Calculated properties

- β-SiC, Cu dopant on a C site, charge +3, Cu relaxed off the site, like an interstitial beside a vacancy, no free-carrier scattering, 1e20 defects/cm³: r2SCAN + T-matrix and Boltzmann transport (remark: this method missed its lab check on dopants that give free carriers; may not be converged in the phonon mesh) lattice thermal conductivity κL at 300 K in the mass-only approximation for defect scattering 256 W/(m K)